{"formula": "gaseous SiH3N(C(CH3)(NCH3))(CH3)", "case": "10 Pa in 100 Pa of N2", "xc": "unimolecular rate theory on ωB97M-V//PBE0-D3(BJ)", "remark": "this method missed its lab check on main-group rates; faster routes may be missing", "upper bound on the total one-step unimolecular decomposition rate constant, as log10(k/s⁻¹), at 100 °C": -19.4, "upper bound on the total one-step unimolecular decomposition rate constant, as log10(k/s⁻¹), at 200 °C": -11.4, "upper bound on the total one-step unimolecular decomposition rate constant, as log10(k/s⁻¹), at 300 °C": -6.2, "upper bound on the total one-step unimolecular decomposition rate constant, as log10(k/s⁻¹), at 400 °C": -2.6, "lower bound on the temperature at which the total one-step unimolecular decomposition rate reaches 0.01 s⁻¹ [°C]": 420}
{"formula": "gaseous Al(N(CH3)2)2(MeCp)", "case": "10 Pa in 100 Pa of N2", "xc": "unimolecular rate theory on r²SCAN-D4//PBE0-D3(BJ)", "remark": "the same calculation in ωB97M-V missed its lab check on main-group rates", "upper bound on the total one-step unimolecular decomposition rate constant, as log10(k/s⁻¹), at 100 °C": -9.8, "upper bound on the total one-step unimolecular decomposition rate constant, as log10(k/s⁻¹), at 200 °C": -4.9, "upper bound on the total one-step unimolecular decomposition rate constant, as log10(k/s⁻¹), at 300 °C": -1.4, "upper bound on the total one-step unimolecular decomposition rate constant, as log10(k/s⁻¹), at 400 °C": 1.4, "lower bound on the temperature at which the total one-step unimolecular decomposition rate reaches 0.01 s⁻¹ [°C]": 280}